DFT results

## non-crystalline Ga-Zn oxide of metal composition Ga:Zn = 1:5, O atom (neighbours Ga at 1.88 Å (which has 4 O), Zn at 1.94 Å (4 O), Zn at 2.05 Å (4 O), Zn at 2.27 Å (4 O); 2.79 Å from the defect) at an O vacancy (charge +2; the missing O was bonded to 4 Zn; nearest metals Zn at 2.1 Å, Zn at 2.6 Å, Zn at 2.7 Å, Zn at 2.8 Å and Zn at 3.4 Å)
r²SCAN results
remark: such values missed their lab check; a learned potential made the glass
¹⁷O quadrupole coupling constant (C_Q): 3.03 MHz
EFG tensor asymmetry: 0.64

## SiH3Cl* → SiH2Cl* + H* on Co/Si-terminated CoSi(100) with 3.4 preadsorbed CO per nm², 1.17 nm² surface supercell
RPBE//rev-vdW-DF2 results
Ea,rev (from separately adsorbed products): 0.37 eV
transition-state energy referenced to the vapor-phase reactant: -0.44 eV

## amorphous Ga2O3, Ga atom (neighbours O at 1.91, 1.91, 1.95, 1.96, 1.98 and 2.29 Å; nearest metal Ga at 2.88 Å; 2.48 Å from the defect) at interstitial H (charge +1; as a hydroxyl; nearest metals Ga at 2.4 Å, Ga at 2.5 Å, Ga at 2.5 Å, Ga at 2.6 Å and Ga at 3.0 Å)
LAK ΔSCF on r2SCAN geometries results
remark: not checked against measurements; a learned potential made the glass; without the cell's charged background, about 0.2 eV higher per unit of positive charge
Ga 2p core-level binding energy shift relative to the Ga average in the defect-free film: -0.18 eV

## Pb at the Σ3 (112)[1-10] symmetric tilt grain boundary in bcc Mo, one solute atom per 0.73 nm²
r²SCAN results
remark: this method missed its lab check
lowest segregation energy, referenced to a substitutional site in bulk Mo (negative values favour segregation): -0.41 eV

## Ru [Fm-3m], in biaxial tension in (110), equal strains in the plane, free along its normal
RPBE results
remark: past the first instability in r2SCAN
average in-plane true stress at 16% biaxial strain: 38.8 GPa

## Si (silicon), Al(Si)–Fe(i), spin magnetic moments of 4 and 3 μB in charge states +1 and 0, respectively
r²SCAN results
remark: one charge would lose its carrier to a band; the carrier changes its orbital on the way; from an extrapolated curve; such barriers missed their lab check, and real ones can be far lower
classical barrier for electron capture at charge state +1 (configuration-coordinate diagram): 2.20 eV

## α-aluminum oxide [R-3c], Pt(Al) defect, spin magnetic moments of 2 and 1 μB in charge states -1 and -2, respectively
HSE06 results
remark: one charge is never the lowest (negative U); such energies were too low in their lab check
vertical optical emission energy, conduction band to defect, charge -1 before capture: 0.26 eV
vertical photoionization energy for electron emission from charge state -2: 4.45 eV
vertical emission energy for radiative capture of a hole by the defect in charge state -2: 3.67 eV
vertical excitation energy from the VBM to the defect level, initial charge state -1: 7.85 eV

## O/TiN(111) (1 ML in bulk-continuation N sites, 1/3 of the O present as OH), N atom (in C12H35HfN4; bonded to H, 2 C and Hf; donating an H bond to O; one of 3 alike) of reacted Hf(NEtMe)4 (turned into C12H35HfN4 (with H3 from the slab, on O)), surface coverage 0.62 nm⁻²
RPBE ΔSCF on r2SCAN+rVV10 geometries results
remark: not checked against measurements; an idealized termination; other products may be lower; the hole is probably overscreened in this small cell
core-level N 1s binding-energy shift (relative to N bonded to 2 C and Hf in gaseous Hf(NEtMe)4, after adding the adsorbate-free surface's work function): 1.51 eV

## atomic N on the Si-terminated C49-TiSi2(021) surface, axes a < c < b, the most weakly bound atom of an adsorbed layer of 9.8 N atoms/nm² (8 per cell), with the others left on the surface, most stable site
rev-vdW-DF2 results
remark: the real surface would probably be partly covered by its own adatoms; the layer reconstructs the surface, and other reconstructions may be lower; metastable, as a structure with one of the layer's atoms under the surface lies lower
max. host atom displacement (combined effect of all N in the cell): 1.33 angstrom
lattice distortion energy of the host per cell, induced by all N atoms together: 6.33 eV

## OH-terminated amorphous SiO2 (4.1 OH nm⁻²), W atom (in Cl4W; bonded to 4 Cl, and to 2 O of the surface) of the adsorbed product of the step O-H* + O-WCl5* → (O)2WCl4* + HCl (earlier: WCl6 binds at O-H and loses Cl as HCl), surface coverage 0.69 nm⁻²
HSE06 ΔSCF on r2SCAN+rVV10 geometries results
remark: not checked against measurements; one small patch, and a learned potential made the glass; the surface is metastable, as it has a lower form; the product may have lower forms; less sure, as electrons probably drifted into a level that the hole pulls down; less sure for a transition metal in a compound
shift in W 4f7/2 core ionisation energy relative to tungsten attached to 6 Cl in WCl6 gas: -0.70 eV

## gas-phase protolysis NbCp(CO)4 + N2H4 → Nb(NH2NH)(CO)4 + CpH
transition-state theory with Eckart tunneling on ωB97M-V//ωB97X-D3(BJ) results
remark: this method missed its lab check on rates
log₁₀[k∞(100 °C)/(cm³ molec⁻¹ s⁻¹)]: -35.6
log₁₀[k∞(200 °C)/(cm³ molec⁻¹ s⁻¹)]: -31.3
log₁₀[k∞(300 °C)/(cm³ molec⁻¹ s⁻¹)]: -28.4
log₁₀[k∞(400 °C)/(cm³ molec⁻¹ s⁻¹)]: -26.4

## polar orthorhombic (Pca21) Hf0.5Zr0.5O2 with Sr on 6.25% of the cation sites and compensating vacancies on 3.12% of the O sites, (001) film at 0% biaxial strain, one quasi-random Hf15Zr15Sr2O62 cell, lowest unconstrained path found for polarization reversal in 32 formula units
HSE06 on r2SCAN+rVV10 geometries results
remark: not checked against measurements
polarization reversal barrier: 35.1 meV per formula unit